In₃Sc₂LaTe₆ in Cm, #8 by r2SCAN meta-GGA → avg. distance from Sc to its 6 NNs 2.971 angstrom, avg. distance from La to its 6 NNs 3.215 angstrom
Sc₃La₂P₄As in Imm2, #44 by r2SCAN meta-GGA → avg. distance from Sc to its 6 NNs 2.805 angstrom